PBEsol gives NaCdCO3F [P-6m2, #187] a volume of 13 Å³ per atom.
AM05 gives Ba2LaCoO6 [Fm-3m] (+2% biaxial strain in the (001) plane) a density of states within about 0.2 eV of the Fermi level of 0.563 states/eV per atom, a spin polarisation near the Fermi level of -98.76 % and a largest spin moment on one atom of 1.353 μB.
SevenNet-l3i5 (machine-learned potential) gives intermetallic BaMg2LaNi [P4/mmm, #123] an energy of formation of 0.0 eV per atom.
AM05+SOC gives Hf2VS6 (hafnium vanadium sulfide) [R-3, #148] (at 2 GPa) a net moment of 0.1 μB per atom.
WC gives TaNbVN3 [P3m1] a density of states within about 0.2 eV of the Fermi level of 0.131 states/eV per atom.
LDA predicts that C32H34N2O2S2 [P-1, #2] (at 4.5 GPa) (remark: doubtful) has a mean electron mass of 1.19 electron masses.
LDA+U predicts that BaFeSb2O6 [R3, #146] has a largest spin moment on one atom of 3.623 μB.
SCAN gives potassium uranate (K2UO4) [I4/mmm, #139] a theoretical smallest direct gap of 2.374 eV.
PBEsol predicts that intermetallic SrMgPd2Zn [I-4m2, #119] has a density of states within about 0.2 eV of the Fermi level of 0.365 states/eV per atom, a shear modulus (Hill average) of 26.71 GPa, a Young's modulus (Hill average) of 71.62 GPa, an elastic constant C11 of 101.1 GPa, an elastic constant C12 of 48.12 GPa and an elastic constant C13 of 68.23 GPa.
mBJ gives zirconium germanate (ZrGeO4) [I-4m2, #119] (remark: doubtful) a mean electron mass of 1.25 electron masses.
M05 gives AuAlSe2 [I-42d] a theoretical smallest direct gap of 2.398 eV.
r²SCAN+D3(BJ) predicts that C9H7P3 [P-1, #2] (remark: doubtful: the cell isn't fully relaxed) has a volume of 13 Å³ per atom.
MACE-MPA-0 (machine-learned potential) gives CoNi2InSb [P-6m2] (-1.5% uniaxial strain along [1-100]) a volume of 16 Å³ per atom.
MACE-MPA-0 (machine-learned potential) gives intermetallic CrPt5 [P4/mmm, #123] (remark: without LO-TO splitting) a top optical phonon of 244 cm⁻¹.
PBEsol predicts that B10N8AsP [C222] has a density of states within about 0.4 eV of the Fermi level of 0.036 states/eV per atom.
PET-MAD-S 1.6 (machine-learned potential) predicts that MgTcF6 (magnesium technetium fluoride) [R-3, #148] has a bulk modulus of 22 GPa.
BEEF-vdW gives Mg6S4SeTe [Cm] a mean electron mass of 0.25 electron masses.
LDA predicts that intermetallic Sc2PdZn [Fm-3m, #225] (remark: doubtful: differences from other cells or methods may come from unequal k-meshes, smearings or other settings) has a lowest optical phonon at the zone centre (negative if imaginary) of 92.54 cm⁻¹.
r²SCAN gives Zn2Si2P3Sb [C2, #5] a volume of 21 Å³ per atom.
PBEsol predicts that Sr2Cr3O5 (strontium chromium oxide) [Cmmm, #65] has a density of states within about 0.2 eV of the Fermi level of 0.714 states/eV per atom, a spin polarisation near the Fermi level of 60.85 % and a largest spin moment on one atom of 3.052 μB.
PBEsol predicts that Ta2TiGe [Cmcm] has a theoretical band gap of 0.0 eV.
HSE06+D3 gives mercury(II) chloride (HgCl2) [Fm-3m, #225] a theoretical smallest direct gap of 2.242 eV. In experiments on HgCl2 (Pnma), the band gap is 4.4 eV.
r²SCAN+D3(BJ) predicts that LaFCl2 [R3m, #160] (at 2 GPa) has a hole mass (harmonic mean over directions) of 0.965 m_e.
PBEsol gives Hf2SiGeO8 [I-4m2] an energy of formation of -3.0 eV per atom.